{"formula": "Pb2TiNbO6", "sg": "P4/mmm", "xc": "vdW-DF-C09", "volume [Å³/atom]": 12.8}
{"formula": "Y2CrN2O2", "sg": "P-6m2", "case": "at a pressure of 3 GPa", "xc": "MACE-MPA-0 (machine-learned potential)", "volume [Å³/atom]": 13.3}